Calculations on InMnF$_3$ (0 1 0) (space group Ama2, No. 40) (film thickness 13.5 Å) with PBEsol (remark: not the ground state) yield a calculated energy band gap of 1.69 eV. With PBEsol, we obtain for ScZrIn (1 0 0) (space group I4mm, No. 107) (film thickness 6.6 Å) a calculated energy band gap of 0.00 eV. With HSE06, we obtain for Pt3NiO8 (space group R-3m) a calculated energy band gap of 1.89 eV. Calculations on MgYRh (0 1 0) (space group Pnma, No. 62) (film thickness 8.1 Å) with TM yield a calculated energy band gap of 0.00 eV. Calculations on Sr$_4$Mg$_3$Al (space group P4/mmm, No. 123) with r2SCAN yield a calculated energy band gap of 0.00 eV. With HSE06, we obtain for AgZnPO$_4$ (1 0 0) (space group I$\bar{4}$, No. 82) (film thickness 10.2 Å) a calculated energy band gap of 3.83 eV. Calculations on the (100) surface of V8Ni (space group I4/mmm) (4.3 Å film) with HSE06 yield a calculated energy band gap of 0.00 eV. Calculations on ordered In$_{0.5}$GaSc$_{0.5}$YN$_3$ (space group Amm2, No. 38) with HSE06 yield a calculated energy band gap of 0.53 eV. Calculations on Pt$_2$Pd$_2$Ni$_5$ (1 0 0) (space group C2/m, No. 12) (film thickness 15.6 Å) with HSE06 yield a calculated energy band gap of 0.00 eV. With HSE06, we obtain for NbRh (0 0 1) (space group Pmma, No. 51) (film thickness 4.8 Å) a calculated energy band gap of 0.00 eV. Measurements on bulk NbRh (phase not stated) find a band gap of 0 eV (a metal, no gap). With HSE06, we obtain for GaBP$_2$ (space group P3m1, No. 156) a calculated energy band gap of 0.90 eV. With r2SCAN, we obtain for BaZn$_2$AlGa$_4$ (space group Immm, No. 71) a calculated energy band gap of 0.00 eV. Calculations on Pd$_5$Ge (1 1 0) (space group C2/m, No. 12) (film thickness 13.3 Å) with PBEsol yield a calculated energy band gap of 0.00 eV. With HSE06, we obtain for In$_3$AlNP$_3$ (space group Cm, No. 8) a calculated energy band gap of 0.00 eV. With HSE06, we obtain for ScInAl (11$\bar{2}$0) (space group P$\bar{6}$m2, No. 187) (film thickness 11.6 Å) a calculated energy band gap of 0.00 eV. With r2SCAN, we obtain for the (10-10) surface of LaVN2 (space group P3121) (11.2 Å film) a calculated energy band gap of 0.00 eV.